Relaxed structures from a DFT study of CCHNH2 adsorbed on Co/Si-terminated CoSi2(110)

They can include metastable forms and reference structures, such as a clean host or a free molecule. Learned potentials proposed many of the starting structures, and made any amorphous part.

A slab (C2Co30H3NSi60), relaxed in rev-vdW-DF2 with the first 54 atoms held:
96
Lattice="11.3475 0 0 -3.7825 10.6985 0 0 0 25" pbc="T T F"
Co 0 0 6
Si 6.935 0.446 6
Si 9.456 1.337 6
Co 5.043 1.783 6
Si 0.63 2.229 6
Si 3.152 3.12 6
Co -1.261 3.566 6
Si 5.674 4.012 6
Si 8.195 4.904 6
Co 3.783 5.349 6
Si -0.63 5.795 6
Si 1.891 6.687 6
Co -2.522 7.132 6
Si 4.413 7.578 6
Si 6.935 8.47 6
Co 2.522 8.915 6
Si -1.891 9.361 6
Si 0.63 10.253 6
Si 1.261 0.446 7.891
Co 8.195 0.892 7.891
Si 3.783 1.337 7.891
Si 6.304 2.229 7.891
Co 1.891 2.675 7.891
Si 8.826 3.12 7.891
Si 0 4.012 7.891
Co 6.935 4.458 7.891
Si 2.522 4.904 7.891
Si 5.043 5.795 7.891
Co 0.63 6.241 7.891
Si 7.565 6.687 7.891
Si -1.261 7.578 7.891
Co 5.674 8.024 7.891
Si 1.261 8.47 7.891
Si 3.782 9.361 7.891
Co -0.63 9.807 7.891
Si 6.304 10.253 7.891
Co 0 0 9.783
Si 6.935 0.446 9.783
Si 9.456 1.337 9.783
Co 5.043 1.783 9.783
Si 0.63 2.229 9.783
Si 3.152 3.12 9.783
Co -1.261 3.566 9.783
Si 5.674 4.012 9.783
Si 8.195 4.904 9.783
Co 3.783 5.349 9.783
Si -0.63 5.795 9.783
Si 1.891 6.687 9.783
Co -2.522 7.132 9.783
Si 4.413 7.578 9.783
Si 6.935 8.47 9.783
Co 2.522 8.915 9.783
Si -1.891 9.361 9.783
Si 0.63 10.253 9.783
Co 8.202 0.874 11.649
Co 1.916 2.673 11.641
Co 0.588 6.263 11.631
Co 5.681 8.005 11.612
Co -0.625 9.805 11.629
Si 1.264 0.439 11.691
Si 3.8 1.334 11.689
Si 6.312 2.242 11.704
Si 8.832 3.096 11.682
Si 0.027 4.022 11.652
Co 6.932 4.465 11.652
Si 2.494 4.923 11.668
Si 5.024 5.785 11.725
Si 1.273 8.479 11.699
Si 3.777 9.345 11.699
Si 6.323 10.25 11.687
Si 7.6 6.707 11.762
Si -1.312 7.591 11.76
Si 8.321 4.874 13.431
Si 6.928 0.453 13.526
Si 9.515 1.352 13.503
Co 5.037 1.774 13.539
Si 0.672 2.195 13.54
Co -1.163 3.567 13.496
Co 3.671 5.395 13.536
Si 4.436 7.607 13.547
Si 6.836 8.509 13.5
Si 3.167 3.147 13.563
Si 5.629 4.044 13.624
Si -0.611 5.833 13.595
Si 1.796 6.703 13.558
Co 2.521 8.907 13.577
Si -1.791 9.419 13.576
Si 0.625 10.247 13.553
Co -3.75 10.665 13.573
Co -2.542 7.242 13.726
C 6.949 4.839 14.716
C 6.958 5.853 15.594
N 8.152 6.691 15.69
H 8.94 6.172 16.099
H 6.106 6.182 16.199
H 7.988 7.515 16.277

A slab (C2Co30H3NSi60), relaxed in rev-vdW-DF2 with the first 54 atoms held:
96
Lattice="11.3475 0 0 -3.7825 10.6985 0 0 0 25" pbc="T T F"
Co 0 0 6
Si 6.935 0.446 6
Si 9.456 1.337 6
Co 5.043 1.783 6
Si 0.63 2.229 6
Si 3.152 3.12 6
Co -1.261 3.566 6
Si 5.674 4.012 6
Si 8.195 4.904 6
Co 3.783 5.349 6
Si -0.63 5.795 6
Si 1.891 6.687 6
Co -2.522 7.132 6
Si 4.413 7.578 6
Si 6.935 8.47 6
Co 2.522 8.915 6
Si -1.891 9.361 6
Si 0.63 10.253 6
Si 1.261 0.446 7.891
Co 8.195 0.892 7.891
Si 3.783 1.337 7.891
Si 6.304 2.229 7.891
Co 1.891 2.675 7.891
Si 8.826 3.12 7.891
Si 0 4.012 7.891
Co 6.935 4.458 7.891
Si 2.522 4.904 7.891
Si 5.043 5.795 7.891
Co 0.63 6.241 7.891
Si 7.565 6.687 7.891
Si -1.261 7.578 7.891
Co 5.674 8.024 7.891
Si 1.261 8.47 7.891
Si 3.782 9.361 7.891
Co -0.63 9.807 7.891
Si 6.304 10.253 7.891
Co 0 0 9.783
Si 6.935 0.446 9.783
Si 9.456 1.337 9.783
Co 5.043 1.783 9.783
Si 0.63 2.229 9.783
Si 3.152 3.12 9.783
Co -1.261 3.566 9.783
Si 5.674 4.012 9.783
Si 8.195 4.904 9.783
Co 3.783 5.349 9.783
Si -0.63 5.795 9.783
Si 1.891 6.687 9.783
Co -2.522 7.132 9.783
Si 4.413 7.578 9.783
Si 6.935 8.47 9.783
Co 2.522 8.915 9.783
Si -1.891 9.361 9.783
Si 0.63 10.253 9.783
Co 8.197 0.886 11.621
Co 6.932 4.458 11.65
Co 5.67 8.031 11.621
Co -0.63 9.807 11.641
Si 1.249 0.441 11.693
Si 3.789 1.334 11.677
Si 6.303 2.229 11.712
Co 1.909 2.67 11.655
Si 8.829 3.117 11.709
Si 0.011 4.011 11.67
Si 2.517 4.901 11.675
Si 5.039 5.798 11.712
Co 0.616 6.244 11.663
Si 7.561 6.688 11.707
Si -1.265 7.581 11.674
Si 1.272 8.475 11.693
Si 3.77 9.357 11.706
Si 6.315 10.258 11.706
Si 6.966 0.458 13.536
Si 9.43 1.325 13.537
Co 5.005 1.72 13.536
Si 0.662 2.206 13.531
Co -1.181 3.539 13.528
Si 8.227 4.908 13.542
Co 3.712 5.366 13.536
Si 1.875 6.711 13.527
Co -2.488 7.191 13.529
Si 4.436 7.588 13.535
Si 6.906 8.458 13.539
Si -1.89 9.392 13.535
Si 0.621 10.216 13.54
Co 0.001 0.002 13.58
Si 3.182 3.125 13.575
Si 5.649 4.001 13.553
Si -0.672 5.779 13.569
Co 2.52 8.917 13.581
C 6.948 4.421 14.805
C 6.974 4.316 16.168
H 8.922 4.884 16.536
H 6.089 3.98 16.721
N 8.038 4.6 16.952
H 8.004 4.468 17.954

A slab (C2Co30H3NSi60), relaxed in rev-vdW-DF2 with the first 54 atoms held:
96
Lattice="11.3475 0 0 -3.7825 10.6985 0 0 0 25" pbc="T T F"
Co 0 0 6
Si 6.935 0.446 6
Si 9.456 1.337 6
Co 5.043 1.783 6
Si 0.63 2.229 6
Si 3.152 3.12 6
Co -1.261 3.566 6
Si 5.674 4.012 6
Si 8.195 4.904 6
Co 3.783 5.349 6
Si -0.63 5.795 6
Si 1.891 6.687 6
Co -2.522 7.132 6
Si 4.413 7.578 6
Si 6.935 8.47 6
Co 2.522 8.915 6
Si -1.891 9.361 6
Si 0.63 10.253 6
Si 1.261 0.446 7.891
Co 8.195 0.892 7.891
Si 3.783 1.337 7.891
Si 6.304 2.229 7.891
Co 1.891 2.675 7.891
Si 8.826 3.12 7.891
Si 0 4.012 7.891
Co 6.935 4.458 7.891
Si 2.522 4.904 7.891
Si 5.043 5.795 7.891
Co 0.63 6.241 7.891
Si 7.565 6.687 7.891
Si -1.261 7.578 7.891
Co 5.674 8.024 7.891
Si 1.261 8.47 7.891
Si 3.782 9.361 7.891
Co -0.63 9.807 7.891
Si 6.304 10.253 7.891
Co 0 0 9.783
Si 6.935 0.446 9.783
Si 9.456 1.337 9.783
Co 5.043 1.783 9.783
Si 0.63 2.229 9.783
Si 3.152 3.12 9.783
Co -1.261 3.566 9.783
Si 5.674 4.012 9.783
Si 8.195 4.904 9.783
Co 3.783 5.349 9.783
Si -0.63 5.795 9.783
Si 1.891 6.687 9.783
Co -2.522 7.132 9.783
Si 4.413 7.578 9.783
Si 6.935 8.47 9.783
Co 2.522 8.915 9.783
Si -1.891 9.361 9.783
Si 0.63 10.253 9.783
Co 0.614 6.245 11.645
Co 5.659 8.014 11.597
Co -0.601 9.813 11.616
Si 1.277 0.426 11.681
Co 8.207 0.887 11.652
Si 3.784 1.338 11.678
Si 6.316 2.234 11.707
Co 1.866 2.668 11.671
Si 8.827 3.118 11.705
Si 0.001 4.017 11.665
Co 6.942 4.477 11.65
Si 2.517 4.906 11.689
Si 5.021 5.791 11.709
Si 7.566 6.717 11.705
Si -1.278 7.602 11.694
Si 1.267 8.473 11.682
Si 3.776 9.361 11.716
Si 6.312 10.228 11.717
Si 9.533 1.312 13.537
Co 4.991 1.795 13.528
Si 3.143 3.139 13.522
Co -1.207 3.613 13.513
Si 5.66 4.016 13.511
Si 8.24 4.969 13.521
Si -0.686 5.857 13.542
Si 1.857 6.654 13.54
Co 2.487 8.855 13.534
Co -3.664 10.547 13.544
Si 6.927 0.443 13.565
Si 0.587 2.131 13.578
Co 3.754 5.353 13.578
Co -2.557 7.266 13.579
Si 4.44 7.59 13.555
Si 6.769 8.406 13.589
Si -1.674 9.409 13.614
Si 0.646 10.248 13.606
C 8.243 0.865 14.804
C 8.241 0.878 16.171
H 10.173 1.505 16.532
H 7.342 0.597 16.733
N 9.291 1.219 16.95
H 9.22 1.221 17.959

A slab (C2Co30H3NSi60), relaxed in rev-vdW-DF2 with the first 54 atoms held:
96
Lattice="11.3475 0 0 -3.7825 10.6985 0 0 0 25" pbc="T T F"
Co 0 0 6
Si 6.935 0.446 6
Si 9.456 1.337 6
Co 5.043 1.783 6
Si 0.63 2.229 6
Si 3.152 3.12 6
Co -1.261 3.566 6
Si 5.674 4.012 6
Si 8.195 4.904 6
Co 3.783 5.349 6
Si -0.63 5.795 6
Si 1.891 6.687 6
Co -2.522 7.132 6
Si 4.413 7.578 6
Si 6.935 8.47 6
Co 2.522 8.915 6
Si -1.891 9.361 6
Si 0.63 10.253 6
Si 1.261 0.446 7.891
Co 8.195 0.892 7.891
Si 3.783 1.337 7.891
Si 6.304 2.229 7.891
Co 1.891 2.675 7.891
Si 8.826 3.12 7.891
Si 0 4.012 7.891
Co 6.935 4.458 7.891
Si 2.522 4.904 7.891
Si 5.043 5.795 7.891
Co 0.63 6.241 7.891
Si 7.565 6.687 7.891
Si -1.261 7.578 7.891
Co 5.674 8.024 7.891
Si 1.261 8.47 7.891
Si 3.782 9.361 7.891
Co -0.63 9.807 7.891
Si 6.304 10.253 7.891
Co 0 0 9.783
Si 6.935 0.446 9.783
Si 9.456 1.337 9.783
Co 5.043 1.783 9.783
Si 0.63 2.229 9.783
Si 3.152 3.12 9.783
Co -1.261 3.566 9.783
Si 5.674 4.012 9.783
Si 8.195 4.904 9.783
Co 3.783 5.349 9.783
Si -0.63 5.795 9.783
Si 1.891 6.687 9.783
Co -2.522 7.132 9.783
Si 4.413 7.578 9.783
Si 6.935 8.47 9.783
Co 2.522 8.915 9.783
Si -1.891 9.361 9.783
Si 0.63 10.253 9.783
Co 8.194 0.903 11.637
Co 6.934 4.455 11.615
Co 0.621 6.245 11.622
Co 5.676 8.019 11.632
Si 1.258 0.446 11.686
Si 3.788 1.339 11.698
Si 6.28 2.232 11.711
Co 1.889 2.683 11.652
Si 8.841 3.129 11.698
Si -0.02 4.018 11.698
Si 2.531 4.926 11.706
Si 5.032 5.783 11.705
Si 7.58 6.686 11.694
Si -1.277 7.567 11.698
Si 1.294 8.462 11.713
Si 3.782 9.365 11.698
Co -0.627 9.798 11.661
Si 6.305 10.255 11.688
Co 11.342 0.004 13.544
Si 6.965 0.467 13.546
Si 9.453 1.368 13.535
Si 0.579 2.244 13.515
Si 3.142 3.123 13.528
Si 4.47 7.592 13.549
Si 6.95 8.447 13.534
Si -1.933 9.322 13.511
Si 0.653 10.249 13.516
Co 5.029 1.775 13.584
Co -1.282 3.624 13.607
Si 5.676 4.016 13.629
Si 7.95 4.796 13.553
Co 3.785 5.358 13.574
Si -0.371 5.87 13.582
Si 1.893 6.696 13.627
Co 8.839 7.083 13.602
Co 2.557 8.928 13.584
C 9.436 5.364 14.58
C 9.372 5.552 15.978
H 7.512 4.77 16.311
H -1.138 6.017 16.509
N 8.342 5.184 16.742
H 8.323 5.39 17.734

A slab (C2Co30H3NSi60), relaxed in rev-vdW-DF2 with the first 54 atoms held:
96
Lattice="11.3475 0 0 -3.7825 10.6985 0 0 0 25" pbc="T T F"
Co 0 0 6
Si 6.935 0.446 6
Si 9.456 1.337 6
Co 5.043 1.783 6
Si 0.63 2.229 6
Si 3.152 3.12 6
Co -1.261 3.566 6
Si 5.674 4.012 6
Si 8.195 4.904 6
Co 3.783 5.349 6
Si -0.63 5.795 6
Si 1.891 6.687 6
Co -2.522 7.132 6
Si 4.413 7.578 6
Si 6.935 8.47 6
Co 2.522 8.915 6
Si -1.891 9.361 6
Si 0.63 10.253 6
Si 1.261 0.446 7.891
Co 8.195 0.892 7.891
Si 3.783 1.337 7.891
Si 6.304 2.229 7.891
Co 1.891 2.675 7.891
Si 8.826 3.12 7.891
Si 0 4.012 7.891
Co 6.935 4.458 7.891
Si 2.522 4.904 7.891
Si 5.043 5.795 7.891
Co 0.63 6.241 7.891
Si 7.565 6.687 7.891
Si -1.261 7.578 7.891
Co 5.674 8.024 7.891
Si 1.261 8.47 7.891
Si 3.782 9.361 7.891
Co -0.63 9.807 7.891
Si 6.304 10.253 7.891
Co 0 0 9.783
Si 6.935 0.446 9.783
Si 9.456 1.337 9.783
Co 5.043 1.783 9.783
Si 0.63 2.229 9.783
Si 3.152 3.12 9.783
Co -1.261 3.566 9.783
Si 5.674 4.012 9.783
Si 8.195 4.904 9.783
Co 3.783 5.349 9.783
Si -0.63 5.795 9.783
Si 1.891 6.687 9.783
Co -2.522 7.132 9.783
Si 4.413 7.578 9.783
Si 6.935 8.47 9.783
Co 2.522 8.915 9.783
Si -1.891 9.361 9.783
Si 0.63 10.253 9.783
Co 1.877 2.667 11.598
Co 0.629 6.228 11.614
Co -0.621 9.811 11.619
Si 1.275 0.444 11.68
Co 8.178 0.889 11.725
Si 3.784 1.338 11.685
Si 6.291 2.254 11.665
Si 8.849 3.133 11.697
Si -0.004 4.008 11.696
Co 6.956 4.464 11.653
Si 2.512 4.891 11.667
Si 5.047 5.77 11.678
Si 7.592 6.684 11.699
Si -1.252 7.583 11.694
Si 1.253 8.457 11.666
Si 3.775 9.373 11.672
Si 6.316 10.266 11.696
Co 5.665 8.02 11.768
Si 7.114 8.54 13.409
Si 9.565 1.387 13.46
Co 5.036 1.789 13.534
Si 3.116 3.06 13.527
Si 5.661 4.008 13.532
Si 8.219 4.918 13.516
Co 3.758 5.268 13.509
Si 1.886 6.67 13.546
Co 2.543 8.862 13.533
Si 0.648 10.249 13.545
Co 0.074 0.04 13.556
Si 0.706 2.28 13.567
Co -1.227 3.602 13.581
Si -0.542 5.829 13.555
Co -2.468 7.135 13.578
Si 4.345 7.459 13.575
Si -1.779 9.394 13.583
Si 6.928 0.556 13.695
C 3.694 9.833 14.716
N 4.846 7.894 15.476
C 4.643 9.356 15.529
H 5.802 7.608 15.737
H 4.183 7.378 16.077
H 5.299 9.909 16.206
